Compound	Space group	System	Theory	Remark	Result
chalcopyrite zinc tin diphosphide	-	tantalum replacing zinc, 1 out of 8	PBEsol	-	substitution energy 1.88 eV
powellite (calcium molybdenum oxide)	-	tantalum replacing calcium, 1 out of 4	PBEsol	doubtful: the moment doesn't fit the electron count, so bands are partly filled on this k-mesh	cell spin magnetic moment 2.695 μB; maximum local spin moment 0.557 μB
Sr5Pd2Sn	Fmmm	neutral Sr vacancy (3-fold site), 32-atom cell, from the pure elements	rev-vdW-DF2	doubtful: it includes the strain energy of another functional's geometry	E_form 1.51 eV
silicon monoselenide	Cmc2_1	free-standing 2D crystal, 3-layer slab	HSE06+D3	doubtful	electron affinity 4.16 eV
MgSc2Sn	P4/mmm	antimony replacing tin, 1 out of 8	PBEsol	-	electronic DOS in a window of about ±0.4 eV centered on the Fermi energy 0.974 states/eV per atom
Na2CdSiSe4(100) slab	I-4	13.4 Å thick	HSE06	-	theoretical minimum direct energy gap 2.971 eV
Mg3MnN3	P-3	-	PBEsol+DMFT	-	highest long-lived on-site d-electron moment in the paramagnetic (PM) phase 2.126 μB; largest instantaneous d-electron local moment 2.546 μB
Ta2Co	I4/mcm	hafnium replacing tantalum, 1 out of 16	optB86b-vdW	-	electronic DOS in a window of about ±0.4 eV centered on the Fermi energy 0.941 states/eV per atom